{"compound": "ordered Mg0.5Zn2.5Hf2", "space_group": "P4/mmm", "system": "(110)-oriented surface, d_slab = 4.6 Å", "method": "optPBE-vdW", "remark": "doubtful: it includes the strain energy of another functional's geometry", "surface formation energy [J/m²]": 1.54}
{"compound": "Cu2MgSiSe3Te", "space_group": "Cm", "system": "(010)-oriented surface, d_slab = 16.3 Å", "method": "HISS", "remark": "doubtful: it includes the strain energy of another functional's geometry", "surface formation energy [J/m²]": 0.51}
{"compound": "NiSr2Ge", "space_group": "R3m", "system": "(11-20)-oriented surface, d_slab = 6.3 Å", "method": "MACE-MPA-0 (machine-learned potential)", "surface formation energy [J/m²]": 0.59}
{"compound": "GaCoZr2", "space_group": "P21/m", "system": "(010)-oriented surface, d_slab = 7.5 Å", "method": "HSE06", "remark": "doubtful: it includes the strain energy of another functional's geometry", "surface formation energy [J/m²]": 1.84}
{"compound": "AlPt5", "space_group": "P4/mmm", "system": "(110)-oriented surface, d_slab = 3.9 Å", "method": "PBEsol", "surface formation energy [J/m²]": 2.10}
{"compound": "CuMoTi", "space_group": "P4/nmm", "system": "(100)-oriented surface, d_slab = 7.8 Å", "method": "r²SCAN", "surface formation energy [J/m²]": 2.74}
{"compound": "Mo2V9", "space_group": "C2/m", "system": "(110)-oriented surface, d_slab = 7.9 Å", "method": "r²SCAN", "surface formation energy [J/m²]": 2.95}
{"compound": "ZnMn2O6", "space_group": "P-31m", "system": "(10-10)-oriented surface, d_slab = 12.4 Å", "method": "HSE06", "remark": "doubtful: it includes the strain energy of another functional's geometry", "surface formation energy [J/m²]": -0.08}